{"formula": "TlLiCu₂Br₄", "sg": "I222, #23", "xc": "LDA", "calculated band gap [eV]": 2.3}
{"formula": "CaZrGeO₅", "sg": "P-1, #2", "xc": "PBEsol", "volume [Å³ per atom]": 13}
{"formula": "CsNaMgO₂", "sg": "C2/c, #15", "xc": "r2SCAN", "mean distance from Mg to its 4 nearest neighbours [Å]": 2.008}
{"formula": "thorium nitride fluoride (ThNF)", "sg": "R-3m, #166", "xc": "PBEsol", "mean electronic relative permittivity": 5.359, "long-wavelength refractive index (mean over directions)": 2.315, "birefringence (extraordinary less ordinary index)": -0.292}